* ScF3 (100) facet at its site of sixfold coordination, ligand transfer F* + Hacac → acac* + HF, which hands acac to a top Sc atom (originally bonded to 6 F), in-plane supercell area: 1.62 nm2: HSE06-D3(BJ)//r2SCAN+rVV10 (remark: not checked against measurements) ΔE of the deepest bound state found vs. the separated reactants -2.14 eV, reaction energy from the most stable bound state found to the separated products 1.22 eV
* bilayer of GaSe-type GaInSe2 (Se-Ga-In-Se from the bottom) on SnSe2 in AbC CaaC stacking, site order bottom to top, uppercase = anion, coherently strained layers: rev-vdW-DF2 (remark: not checked against measurements) dipole potential step (upper vacuum relative to lower vacuum) -156.7 mV
* hexagonal gallium nitride, Mn–Al defect pair (Mn_Ga–Al_Ga), charge +1, spin 3/2, about C1 symmetry, nucleus: Mn with 4 N at 1.87 to 1.93 Å, part of the defect and with the most spin: HSE (remark: transition-metal guests' couplings missed their lab check; the orbital term is left out, and may be large) smallest-magnitude principal value of the ⁵⁵Mn hyperfine tensor -46.2 MHz, intermediate-magnitude principal value of the ⁵⁵Mn hyperfine tensor -71.3 MHz, ⁵⁵Mn principal hyperfine coupling constant (largest in magnitude) -140 MHz, ⁵⁵Mn A_iso (core-polarisation contribution) -257 MHz
* ZnInGaO4 [R3m], Ca on In's site, ordered model, charge -1, no free-carrier scattering, 1e20 defects/cm³, 300 K, relaxation-time approximation: HSE06 (partly with r2SCAN force constants) + T-matrix and Boltzmann transport (remark: the same calculation in r2SCAN missed its lab check on dopants that give free carriers; the defect's scattering is probably a little low; the real, disordered material conducts heat much less well) phonon mean free path at 50% cumulative thermal conductivity 150 nm
* freestanding rutile-type TiO2 (P42/mnm) nanosheet with (110) faces and a thickness of 6 cation layers, 2×1 lateral cell (38 Å²), no adsorbates, 1 substitutional Al at Ti sites and 1 H_i, dopants in the subsurface cation layer: r2SCAN+rVV10 (remark: not checked against measurements) solution energy (taking up corundum and H2O and giving off rutile TiO2) -0.189 eV per Al, ΔE_vac(doped) − ΔE_vac(undoped) with ΔE_vac taken as dopant-side face minus far face 0.09 eV
* amorphous In-Zn oxide (In:Zn = 1:1), O atom (bonded to 3 In and 2 Zn; 3.31 Å from the defect) at an O vacancy holding one H (charge +1; as H on metal; the missing O was bonded to 3 In; nearest metals In at 1.9 Å, In at 2.3 Å, In at 2.6 Å, Zn at 3.3 Å and Zn at 3.3 Å): r²SCAN (remark: such values missed their lab check; a learned potential made the glass; includes a lasting rearrangement of the glass; the sign means little, as η is near 1) C_Q(¹⁷O) -0.91 MHz, electric field gradient asymmetry parameter 0.93
* Pd monomer at an A step (square microfacet) on Pt(111): transition-state theory on RPBE with PBEsol's prefactor (remark: the same calculation in r2SCAN+rVV10 missed its lab check on barriers) Γ_edge per path for hops along the step foot at 25 °C 1000 s⁻¹, Γ_edge per path for hops along the step foot at 100 °C 88000 s⁻¹, Γ_edge per path for hops along the step foot at 250 °C 1.4e+07 s⁻¹, Γ_edge per path for hops along the step foot at 400 °C 2.4e+08 s⁻¹
* C_Si–F complex near the interface between SiO2 and the polar faces of 4H-SiC, 5.8 Å inside 4H-SiC from interface 1, SiO2/4H-SiC on the (0001) Si face: HSE (remark: one site in one model; this method missed its lab check) Fermi level above the 4H-SiC VBM at which charge states +1 and -1 have equal formation energy 1.75 eV
* amorphous oxide with a metal composition of In:Ga:Zn = 5:1:6, O atom (bonded to 1 In and 3 Zn at 1.93 to 2.16 Å) (the lower in coupling of 2 such), pristine, quenched model 6: HSE06 on r2SCAN geometries (remark: such values missed their lab check; a learned potential made the glass) C_Q(¹⁷O) 1.75 MHz
* substitutional Ni_Si at the coincidence-site interface of C54-structure TiSi2(001) with 3C-SiC(111) terminated by Si, substituting at Si site lying 3.2 Å from the interface plane, 1 solute per 0.59 nm² of interface area, 3:7 surface unit-cell matching, 10.7° relative rotation, SiC strains 1.6% and 1%, a ≤ b ≤ c axis order: r²SCAN (remark: not checked against measurements; an idealized interface, with no sites tried inside the SiC) impurity segregation energy with respect to a substitutional lattice site in bulk TiSi2 (negative if bound) -1.49 eV
* Ru(0001) surface with a 1/4 ML p(2×2) oxygen adlayer in hcp hollow sites, surface O atom (bonded to Ru, and to Si of the adsorbate; 0.9 Å above the adsorbate-free surface's top heavy atom) beside the adsorbed product of the step Si2Cl6 → SiCl3* + SiCl3* (SiCl3 = trichlorosilyl), θ = 0.99 nm⁻²: PBEsol ΔSCF on r2SCAN+rVV10 geometries (remark: its lab check passed, but had no case like this; the product may have lower forms) O 1s BE (vs. EF, one-point calibration to experiment) 530.34 eV
* wurtzite AlN [P63mc], Ta on Al's site, charge -1, spin 3/2, about Cs symmetry, nucleus: Al with 4 N at 1.85 to 1.91 Å, 5.25 Å from the atom with the most spin: r2SCAN on HSE06 geometries (remark: sensitive to the k-mesh; the sign means little, as η is near 1) ²⁷Al CQ 2.67 MHz
* homogeneous gas reaction AlH(CH3)2 + Br → Al(CH3)2 + HBr (abstraction by Br): PW6B95-D3(BJ)//ωB97X-D3(BJ) heat of reaction ΔH at 298 K -11.5 kJ/mol
* diamond cubic Si [Fd-3m], Au on Si's site next to interstitial Cr, charge 0, spin 3/2, about C3v symmetry, nucleus: Au with 4 Si at 2.32 to 2.50 Å and 1 Cr at 2.61 Å, part of the defect, 2.61 Å from the atom with the most spin: HSE (remark: may be spin-contaminated; sensitive to the k-mesh) N↑ − N↓ in the atom's Voronoi cell -0.221 electrons, s-projected spin magnetization within the atom's PAW sphere 0.006 electrons, atomic p spin population ρp (PAW sphere) -0.111 electrons, d-projected spin magnetization within the atom's PAW sphere -0.036 electrons
* clean Mo(110) + 1.2 N/nm², recoil ejection of Mo from the surface, θ = 0° kick along the outward normal to Mo, anchored by 10 Mo-Mo and 1 Mo-N bonds, 1.10 Å below the highest atom, 0.84 nm² cell, 0 K: RPBE on r2SCAN geometries (remark: the same calculation in r2SCAN missed its lab check on differences between elements' cohesive energies) vertical dissociation energy for removing a neutral molybdenum atom at fixed geometry 6.86 eV
* W(CO)6 + bare rutile TiO2(110) system, associative (non-dissociative) adsorption at 0.87 nm⁻²: ωB97M-V//r2SCAN+rVV10 (remark: not checked against measurements; depends on the slab's thickness) electronic adsorption energy ΔE_ads, exothermic negative -0.96 eV